DFT results

Ba₂MnO₃ (barium manganese oxide) (P3̄m1) by rMS-RPBEl => total magnetic moment per atom 0.8 μB per atom
GdNbO₄ (gadolinium niobate) (C2/c), +3% isotropic strain within the (001) plane by DFT (r2SCAN) => largest single-site spin moment (m_max) 6.940 μB, energy difference ΔE with respect to the unstrained lattice 8.132 meV per atom, avg. in-plane stress (+ = tension) 2.462 GPa
InSeBr (indium selenide bromide) (P6₃mc) by rev-vdW-DF2 => volume 29 Å³ per atom
CsScMnI₆ (cesium scandium manganese iodide) (P312), -3% isotropic strain within the (0001) plane by WC => largest single-site spin moment (m_max) 4.365 μB
Ti4CoCu8Al3 (P4/mmm) by r2SCAN+rVV10 => density of electronic states g(E) within roughly 0.4 eV on either side of the Fermi level 0.548 states/eV per atom, spin polarization P close to the Fermi level 4.17 %, largest single-site spin moment (m_max) 1.810 μB
Ga₄AsBi₃ (P4̄3m) by DFT (r2SCAN) => length of lattice vector a 6.179 Å, crystallographic density Dx 6.902 g/cm^3, average nearest-neighbor distance ⟨dNN⟩ 2.606 Å
LiZnBN₂ (I4̄m2) by TASK => conduction-band effective mass 0.45 m₀
intermetallic ZrPt₆Cu (P4/mmm), P = 16 GPa by r2SCAN+rVV10 => volume 14 Å³ per atom